SiO2(101) (α-cristobalite, 4.9 single silanols/nm²), band of the bend of CH bonded to two C and Ir (the 4th highest in wavenumber of 5 such; 2 modes per cell) at the reacting site after the step O-H* + Ir(MeCp)(chd) → O-Ir(chd)* + MeCpH (chd = 1,3-cyclohexadiene), cell area 1.6 nm²; r²SCAN+rVV10 (remark: not checked against measurements; the product may have lower forms); infrared intensity (per cell, field normal to the surface): 24 km/mol
hexagonal La2O3(0001) hydroxylated to 10.0 OH groups per nm², band of the bend of OH bonded to Hf and two La (the highest in wavenumber of 4 such; one mode per cell) at the reacting site before the step O-HfCl3* + H2O → O-HfCl2(OH)* + HCl (earlier: HfCl4 binds at O-H and loses Cl as HCl), cell area 1.2 nm²; r²SCAN+rVV10 (remark: not checked against measurements; one of several forms of this termination); infrared intensity (per cell, field normal to the surface): 64 km/mol
Si(100)-(2×1), with one NH2 and one H on each dimer, and every NH2 on the same side of the row, band of the rock of CH3 bonded to N (mixed with the rock of CH3 bonded to C; rock of CH2 bonded to C and N; the higher in wavenumber of 2 such; 3 modes per cell) at the reacting site after the step N-H* + Hf(NEtMe)4 → N-Hf(NEtMe)3* + HNEtMe, 1.2 nm² cell; r²SCAN+rVV10 (remark: not checked against measurements; the product may have lower forms); infrared intensity (per cell, field normal to the surface): 9.1 km/mol
β-Si3N4(0001) with 6.0 NH2/nm² and 6.0 NH/nm², band of the Si-N stretch of NH2 bonded to Si (one mode per cell) at the reacting site after the step N-H* + SiH3(NiPr2) → N-SiH3* + HNiPr2, cell area 1.5 nm²; rev-vdW-DF2 (remark: not checked against measurements; the product may have lower forms); infrared intensity (per cell, field normal to the surface): 20 km/mol
O/Ru(0001) at θ = 1/4 ML, hcp hollow sites, (2×2), band of the rock of CH3 bonded to Ru (2 modes per cell) at the reacting site after the step Pt(MeCp)Me3 → Pt(MeCp)Me2* + Me*, cell area 1.0 nm²; rev-vdW-DF2 (remark: not checked against measurements; the product may have lower forms); infrared intensity (per cell, field normal to the surface): 0.0 km/mol
hydroxylated monoclinic HfO2(001) (bridging OH density 7.6 nm⁻²), band of the O-H stretch of hydrogen-bonded OH bonded to two Hf (the lower in wavenumber of 2 such; one mode per cell) at the reacting site before the step O-H* + O-HfCl3* → (O)2HfCl2* + HCl (earlier: HfCl4 binds at O-H and loses Cl as HCl; one surface proton had also moved), cell area 1.1 nm²; rev-vdW-DF2 (remark: not checked against measurements); infrared intensity (per cell, field normal to the surface): 0.3 km/mol
clean Mo(110), band of the bend of CH bonded to two C and two Mo (mixed with the skeletal bend at CH bonded to two C and two Mo; the 7th highest in wavenumber of 7 such; 3 modes per cell) at the reacting site after the step RuCp2 → Ru(C5H5)* + C5H5*, cell area 1.1 nm²; DFT (PBEsol) (remark: not checked against measurements; the product may have lower forms); infrared intensity (per cell, field normal to the surface): 1.6 km/mol
InGaZnO4 (amorphous, surface OH: 6.9 nm⁻²), band of the rock of CH3 bonded to C (mixed with the twist of CH2 bonded to C and Zn; the lower in wavenumber of 2 such; 2 modes per cell) at the reacting site after the step O-H* + ZnEt2 → O-ZnEt* + C2H6, cell area 1.2 nm²; rev-vdW-DF2 (remark: not checked against measurements; one small patch, and a learned potential made the glass; the product may have lower forms); infrared intensity (per cell, field normal to the surface): 0.9 km/mol
clean AlN(10-10) slab, band of the antisymmetric Al-N stretch of N bonded to three Al and Hf (mixed with the Hf-N stretch of N bonded to three Al and Hf; the highest in wavenumber of 3 such; one mode per cell) at the reacting site after the step Hf(NMe2)4 → Hf(NMe2)3* + NMe2*, cell area 0.9 nm²; DFT (PBEsol) (remark: not checked against measurements; the product may have lower forms; rough, from few k-points); infrared intensity (per cell, summed over both in-plane directions): 510 km/mol
clean W(110), band of the rock of CH2 bonded to C and S (mixed with the rock of CH3 bonded to C; one mode per cell) at the reacting site after the step EtSH → SEt* + H* (EtSH dissociates at a bond to H), cell area 1.1 nm²; r²SCAN+rVV10 (remark: not checked against measurements; the product may have lower forms); infrared intensity (per cell, field normal to the surface): 0.0 km/mol